Computed values

## Cu2Al2S3Te (C2), +2.25% biaxial strain in the (100) plane
DFT-r2SCAN results
longest distance from S to its first shell of neighbours: 2.378 Å
strain normal to the (100) plane: -2.691 %

## Sc2S2Te (Immm), (100) in-plane biaxial strain of +3%
DFT-r2SCAN results
longest distance from S to its first shell of neighbours: 2.654 Å
strain normal to the (100) plane: -1.493 %

## Sb2AsS2 (C2/m), at 3 GPa
r2SCAN+D3(BJ) results
longest distance from S to its first shell of neighbours: 2.677 Å
change in volume: -7.234 %

## SnS (Cmc21), (001) in-plane biaxial strain of -3%
r2SCAN+rVV10 results
longest distance from S to its first shell of neighbours: 2.626 Å
strain normal to the (001) plane: 3.989 %

## Sn2PtS4Se2 (C2/m), (100) in-plane biaxial strain of +0.5%
r2SCAN+D3(BJ) results
longest distance from S to its first shell of neighbours: 2.595 Å
strain normal to the (100) plane: -0.706 %

## S (Cmcm), at p = 6 GPa
HSE06+D3 results
longest distance from S to its first shell of neighbours: 1.851 Å
change in volume: -24.74 %

## HfTi4S10 (C2/m), +1.6% biaxial strain in the (001) plane
r2SCAN+rVV10 results
longest distance from S to its first shell of neighbours: 2.526 Å
strain normal to the (001) plane: -0.949 %

## Cs2P2SO5 (Imm2), (001) in-plane biaxial strain of -2%
DFT-r2SCAN results
longest distance from S to its first shell of neighbours: 2.137 Å
strain normal to the (001) plane: 1.697 %

## SrCa2SSe2 (Immm), (001) in-plane biaxial strain of -2.4%
DFT-r2SCAN results
longest distance from S to its first shell of neighbours: 2.919 Å
strain normal to the (001) plane: 1.536 %

## TlHfS2Cl (P21/m), ε_[010] = -1.5%, uniaxial
DFT-r2SCAN results
longest distance from S to its first shell of neighbours: 2.591 Å
mean transverse strain: 0.383 %

## orthorhombic FeS2, (001) in-plane biaxial strain of +0.75%
DFT-r2SCAN results
longest distance from S to its first shell of neighbours: 2.252 Å
strain normal to the (001) plane: -0.336 %

## InSbS3 (Cmc21), ε_[010] = -2.4%, uniaxial
r2SCAN+D3(BJ) results
longest distance from S to its first shell of neighbours: 2.967 Å
mean transverse strain: 0.257 %